Formula & Symmetry & Case & Functional & Result \\
\hline
ordered CaTe$_{0.5}$Se$_{0.25}$S$_{0.25}$ & P2/m & - & HSE06 & calculated smallest valence-to-conduction band separation at the same k-point 2.21 eV; calculated electronic band gap E$_{g}$ with SOC included 1.94 eV; calculated minimum direct band gap with spin-orbit coupling 1.94 eV \\
GaIrSr$_{6}$ & Amm2 & 193Ir Mössbauer spectrum & r2SCAN & isomer shift at Ir nuclei with respect to a metallic Ir absorber 1.64 mm/s \\
Cu$_{4}$BaS$_{4}$ & I4/m & - & r2SCAN & bulk modulus 77 GPa \\
InLiBr$_{4}$ & P-42c & - & r2SCAN+rVV10 & electron DOS effective mass 0.50 m0; 300 K effective density of conduction-band states N$_{C}$ 8.9e+18 cm^-3; E$_{CB2}$ − E$_{CB1}$ 0.41 eV; hole effective mass m$_{h}$* 3.1 m0; valence band DOS mass 5.8 m0; effective DOS N$_{v}$ (T = 300 K) 3.5e+20 cm^-3 \\
BaMnBr6 & C2/c & - & r2SCAN+U+rVV10 & m$_{e}$* 1.60 m0 \\
PdRb$_{2}$Br$_{2}$Cl$_{2}$ & Pmm2 & - & r2SCAN+rVV10 & m$_{e}$* 1.00 m0 \\
Li2V3O6 & P1 & - & r2SCAN+U shifted to the HSE06 gap & index of refraction at 35° to the b-axis for a wavelength of 589 nm 2.09; refractive index (589 nm, nearly ⊥ bc plane) 3.01; n (λ = 589 nm, E at 49° to c) 5.50 \\
ZrHf$_{2}$Sc$_{3}$N$_{6}$ & C2/m & - & r2SCAN & elastic tensor component C$_{46}$ 10.0 GPa \\
TiCrO$_{3}$ & P1 & - & r2SCAN+U & NN Ti–O separation 1.93 angstrom; NN Cr–O separation 1.97 angstrom \\
Sc3Ni4As4 & Pm & - & r2SCAN & Fermi-level DOS projected onto Sc 3d orbitals (per eV per Sc atom) 0.58; Fermi-level DOS projected onto Ni 3d orbitals (per eV per Ni atom) 0.79; Fermi-level DOS projected onto As 4s orbitals (per eV per As atom) 0.022; Fermi-level DOS projected onto As 4p orbitals (per eV per As atom) 0.40 \\
PdNa$_{2}$H$_{2}$ & I4/mmm & - & r2SCAN & plasma energy 1.69 eV; r.m.s. Fermi speed 4.69 ×10⁵ m/s; resistivity–mean free path product (ρλ) 85.1 ×10⁻¹⁶ Ω m²; lowest plasma frequency ω$_{p}$ 0.55 eV; maximum Drude plasma frequency 2.04 eV; resistivity × MFP along the best axis 59.4 ×10⁻¹⁶ Ω m² \\
UAcLiO$_{5}$ & C2/c & - & r2SCAN & electron effective mass along the c axis 14 m0 \\